Compound & Space group & System & Functional & Remark & Result \\
\hline
diamond-cubic Ge & Fd-3m & (001) surface, 13.0 Å film, hydrogen-capped & PBE & - & distance between the film's outermost nuclei other than H 11.40 Å; shortest distance between two atoms other than H 2.473 Å \\
La3LuO6 & Cm & - & r²SCAN & doubtful & hole mass (harmonic mean over directions) 2.807 m_e \\
GeSSe & - & neutral S-on-Se antisite in a sheet, 36-atom cell & PW91 & doubtful & electron affinity 6.00 eV \\
HfTaTe$_{4}$ & P2/m & - & r2SCAN+rVV10 & doubtful: it includes the strain energy of another functional's geometry & energy of formation -0.66 eV per atom \\
GeSi2 & I-4m2 & neutral Si vacancy (next to 4 Ge), 30-atom cell, Si-rich & PET-OMat-S (machine-learned potential) & - & defect formation energy 2.72 eV \\
NiFeSb & R3m & Ag dopant on a Ni site, substituted fraction x = 1/8 & PET-OMat-S (machine-learned potential) & doubtful & substitution energy 1.71 eV \\
NbVN$_{2}$ & P3m1 & (11$\bar{2}$0) facet, film 9.2 angstroms in thickness & WC & doubtful: it includes the strain energy of another functional's geometry & surface energy 1.78 J/m² \\
NaSr$_{2}$LaTi$_{4}$O$_{12}$ & P$\bar{4}$2m & neutral antisite Ti on the Sr sublattice (20-fold site), periodic cell with 40 atoms & r²SCAN & doubtful: the moment doesn't fit the electron count, so bands are partly filled on this k-mesh & net spin moment of the cell 1.822 μB; largest spin moment on one atom 0.661 μB \\
RhCo & R$\bar{3}$m & Ni dopant on a Co site, substituted fraction x = 1/16 & PET-OMat-S (machine-learned potential) & - & substitution energy -0.08 eV \\
MnSe & R-3m & neutral Mn interstitial, 28-atom cell & r2SCAN+rVV10 & - & net spin moment of the cell 3 μB; largest spin moment on one atom 4.335 μB \\
HfTiN$_{2}$ & P4/mmm & (110) facet, film 4.3 angstroms in thickness & r²SCAN & - & density of states within about 0.2 eV of the Fermi level 0.495 states/eV per atom \\
WMoO$_{6}$ & P4/nmm & - & PBEsol & - & computed gap between filled and empty levels 0.146 eV \\